Computed values

At the r2SCAN+rVV10 level, the P21/c monoclinic phase of ZrO2 with La dopants at 12.5% of cation sites and charge-neutralizing O vacancies at 3.12% of sites (epitaxial constraint: polar phase (111), biaxial strain +2%, orientation of lowest energy for this phase, 1 SQS, Zr28La4O62) shows an effective coordination number of La of 6.6, a mean bond length of La of 2.402 Å, an effective coordination number of Zr of 6.4, a mean bond length of Zr of 2.136 Å, an effective coordination number of O of 3.2 and a mean bond length of O of 2.147 Å.

According to r2SCAN+rVV10, the tetragonal (P42/nmc) phase of HfO2 doped with La on 6.25% of cation sites, with 1.56% of the O sites vacant for charge compensation (epitaxial constraint: polar phase (111), biaxial strain +1%, orientation of lowest energy for this phase, 1 SQS, Hf30La2O63) (remark: the tetragonal cell is distorted, and is tetragonal only on average) has an effective coordination number of La of 7.7, a mean bond length of La of 2.445 Å, an effective coordination number of Hf of 6.6, a mean bond length of Hf of 2.133 Å, an effective coordination number of O of 3.3 and a mean bond length of O of 2.143 Å.